Calculated properties

Hf(NH)I₃/HfN(100) with mixed Hf/N termination / optB88-vdW//rev-vdW-DF2 (remark: the same calculation in rev-vdW-DF2 missed its lab check; the program warned about an electronic state) / ΔE_form (ref. Hf(s), HI(g), NH₃(g), H₂(g)) -9.51 eV